Computed values

DFT-PBEsol run on HgCd5Se3Te3(010) (space group No. 8), 20.0 Å film finished: γ_surf = 0.28 J/m²
DFT-PBE run on SbGa2P2As(100) (space group No. 44), 3.9 Å film finished: γ_surf = 0.49 J/m²
DFT-PBE run on rutile iridium oxide(001), 6.4 Å film finished: γ_surf = 2.19 J/m²
WC run on TiTa2C3(001) (space group No. 71), 9.4 Å film (remark: doubtful: it includes the strain energy of another functional's geometry) finished: γ_surf = 3.97 J/m²
DFT-PBE run on LaLuN2 (space group P4/mmm), (110) surface, 12.4 Å film (remark: doubtful: it includes the strain energy of another functional's geometry) finished: γ_surf = 0.34 J/m²
DFT-PBE run on Al2CS (space group R3m), (11-20) surface, 8.7 Å film finished: γ_surf = 1.16 J/m²
PBEsol+D3 run on alpha-quartz SiO2 (space group P3221), (0001) surface, 7.3 Å film (remark: doubtful: it includes the strain energy of another functional's geometry) finished: γ_surf = 2.41 J/m²; vs experiment: SiO2 (quartz, P3121): mean surface energy 0.78 J/m² (powder)
DFT-PBE run on LaYO3 (lanthanum yttrium oxide) (space group No. 156), (11-20) surface, 7.6 Å film (remark: doubtful: it includes the strain energy of another functional's geometry) finished: γ_surf = 1.01 J/m²
DFT-PBEsol run on Cd2SeTe(11-20) (space group No. 160), 4.5 Å film finished: γ_surf = 0.24 J/m²
DFT-PBEsol run on NiRuMo(001) (space group No. 12), 6.0 Å film finished: γ_surf = 3.29 J/m²
DFT-PBEsol run on Ru2GeSi(001) (space group No. 4), 9.7 Å film (remark: doubtful: it includes the strain energy of another functional's geometry) finished: γ_surf = 2.42 J/m²
PET-MAD-S 1.6 (machine-learned potential) run on Si4CGe3(010) (space group No. 8), 3.7 Å film finished: γ_surf = 0.90 J/m²